DFT results

With PBEsol, we obtain for the (100) surface of FeCo5Zn2 (I4/mmm) (3.9 Å film) a surface formation energy of 2.17 J/m². Calculations on an atomically thin sheet of PdTa2Te6 (C2/m) (1 layer thick) with r2SCAN+rVV10 yield a theoretical band-gap energy of 0.00 eV. Calculations on a neutral Ga vacancy (5-fold site) in La2Au4Ga3Sb (P-4m2) (30-atom cell, from the pure elements) with r2SCAN yield a formation energy E_f of 1.29 eV. Calculations on Fe3Co4Ge2(0001) surface (P-3m1) (t_film = 7.4 Å) with PBEsol yield a surface formation energy of 2.54 J/m².